Simulation summary

amorphous SiO2 film surface with an areal OH density of 4.1/nm², reaction O-[C5H13O2Si]* + HfCp2Me2 → O-Hf(C5H5)2Me* + [C5H13O2Si]Me (HfCp2Me2 = bis(cyclopentadienyl)dimethylhafnium) at a full inhibitor layer of trimethoxy(propyl)silane (bound by Si(nPr)(OMe)3 + H* → SiC5H13O2* + CH4O; 2.8 per nm²), less one molecule per cell,, 1.45 nm² supercell, gas pressure 10 Pa; transition-state theory on optB88-vdW//r2SCAN+rVV10 (remark: not checked against measurements; a higher saddle may lie on the way; from a constrained structure, not a true saddle; one patch of a glass that a learned potential made; the slab has a lower form; with estimated vibrations); log k (base 10, k in s⁻¹) for the surface reaction from the adsorbed state at 250 °C -12.8
the aqueous cleavage of the Si-N bond of SiH2(NH2)-NHSiH3 (a cluster model of hydrogen-rich nitride or polysilazane) by water (helped by H3PO4), 3 further explicit waters, etchant at 1 mol/L, associative path; r2SCAN-D4/SMD//B3LYP-D4 (remark: this method missed its lab check; no saddle was found, so a constrained structure stands in for it); ΔG(TS6, Si–N cleavage) vs. separated reactants at 25 °C -12.0 kJ mol⁻¹
CH3C(CH3)NC(CH3)(O)O(a) → CH3C(CH3)N(a) + CH3C(O)O(a) on the copper (111) surface; harmonic transition-state theory on rev-vdW-DF2 (remark: this method missed its lab check on barriers); log10(k1/s⁻¹), forward step, T = 200 °C 10.3; log10(k1/s⁻¹), forward step, T = 300 °C 10.7; log10(k1/s⁻¹), forward step, T = 400 °C 11.0; base-10 logarithm of the per-site reverse rate constant in s⁻¹ at 300 °C and unit coverages -3.0
neutral H atom interacting with a neutral Cr atom in vacuum, lowest-energy electronic solution found, classical scattering integral over the repulsive part of the pair potential, energy as ECM; scalar-relativistic CCSD(T) (remark: not checked against measurements; less sure, as one determinant describes the pair poorly); σMT(E = 1000 eV) 0.117 Å²; σMT(E = 3000 eV) 0.0322 Å²
gas-phase dissociation ZnMe(SiH3) → ZnMe + SiH3; CCSD(T)//ωB97X-D3(BJ) (remark: not checked against measurements); D_0 3.02 eV
Si (001) (2×1 phase, H-capped elsewhere), band of the umbrella of GeH3 bonded to Ge (2 modes per cell) at the reacting site after the step Ge2H6(g) → GeH3* + GeH3* (at neighbouring atoms of two dimers in one row (bare Ge and bare Ge)), in-plane cell area of 2.4 nm²; rev-vdW-DF2 (remark: not checked against measurements; the product may have lower forms); surface-normal component of the infrared intensity per cell 180 km/mol
nitrogen substituting for oxygen in amorphous indium zinc oxide with In:Zn = 1:2, at the oxygen position bound to zinc at 1.92, 1.99 and 2.08 Å and to indium at 2.10 Å before defect formation; HSE06 (relaxed in HSE06) (remark: a learned potential made the glass; not checked against measurements, and a related check on crystals missed; one site in one model); reaction energy for filling the oxygen vacancy with ½N2 (charge state 0 → -1, Fermi level at the CBM, negative if favorable) 1.17 eV; reaction energy for filling the oxygen vacancy with ½N2 (charge state +2 → -1, Fermi level at the CBM, negative if favorable) 1.40 eV
HfO2:Gd,Nb (3.12 and 3.12 cat%, respectively) in the monoclinic P21/c phase, stress-free, Hf30GdNbO64 SQS supercell, one configuration; HSE06 hybrid DFT (remark: not checked against measurements; 4f levels left out); theoretical band gap (counting any defect levels) 4.58 eV